Calculated properties

compound	functional	valence offset (film less substrate) [eV]	conduction offset (film less substrate) [eV]
P-4m2 AlGaAs2(112) [zincblende (110)] on Pna21 BiInO3(100)	r2SCAN+rVV10 with HSE06 band edges	1.56	-0.525
LaOS(110) [Cmce]/HfO2(101) [P4_2/nmc] heterointerface	r2SCAN+rVV10 with HSE06 band edges	3.78	-0.0114
CaSnF6(01-12) [R-3]/4H SiC(10-10) heterointerface	r2SCAN+rVV10 with HSE06 band edges	-4.65	0.180
Al2O3(0001) [R-3c]/LaCuOS(101) [P4/nmm] heterointerface	r2SCAN+rVV10 with HSE06 band edges	-3.56	1.78